1. thermal ALD of MoSi2 on Mo/Si-terminated tetragonal MoSi2(110) from MoBr4, then Si3H8, doses: 10 Pa for 2 s then 100 Pa for 10 s, with 5 s purges: a mean-field microkinetic model on rev-vdW-DF2 (worse than guessing on published processes) (remark: this model missed its lab check; growth from the precursor alone may be false; a dose's limit may be the assumed depth at some temperatures; near this end, the outcome rests on a by-product's vapour pressure, which is very unsure) upper temperature limit of the ALD window (scanned from 50 to 400 °C) 400 °C
2. thermal ALD of Rh from Rh(MeCp)(1,3-chd) and HCOOH (precursor first) on Rh(211), doses: 10 Pa for 2 s then 100 Pa for 10 s, with 5 s purges, chd: 1,3-cyclohexadiene: a mean-field microkinetic model on rev-vdW-DF2 (worse than guessing on published processes) (remark: this model missed its lab check; every site acts as a step edge in the model; the precursor already loosens a ligand as it lands; the model has no sink for the precursor's carbon, so any that stays limits growth; no sign that the precursor is stable; rests on which adsorbates are assumed to crowd each other; the precursor may go on decomposing, so the real window may end far lower; the film may be impure; by-products leave only because the model's crowding weakens their binding; near this end, growth that counts as self-limited may still rise with the dose) upper temperature limit of the ALD window (scanned from 50 to 400 °C) 325 °C
3. thermal ALD of Cu on Cu(111) from Cu(P(CH3)3)Cp, then chd, doses: 10 Pa for 2 s then 100 Pa for 10 s, with 5 s purges, chd: 1,3-cyclohexadiene: a mean-field microkinetic model on r2SCAN+rVV10//rev-vdW-DF2 (worse than guessing on published processes) (remark: this model missed its lab check; the precursor already loosens a ligand as it lands; the model has no sink for the precursor's carbon, so any that stays limits growth; no sign that the precursor is stable) upper temperature limit of the ALD window (scanned from 50 to 400 °C) 400 °C
4. thermal ALD of Ni2Si on Ni-terminated δ-Ni2Si(100) (axes b < a < c) from Ni(EtCp)2, then Si2Cl6, then H2, doses: 10 Pa for 2 s then 100 Pa for 10 s then 100 Pa for 10 s, with 5 s purges: a mean-field microkinetic model on optB88-vdW//rev-vdW-DF2 (worse than guessing on published processes) (remark: this model missed its lab check; growth from the precursor alone may be false; the model has no sink for the precursor's carbon, so any that stays limits growth; no sign that the precursor is stable) upper temperature limit of the ALD window (scanned from 50 to 400 °C) 150 °C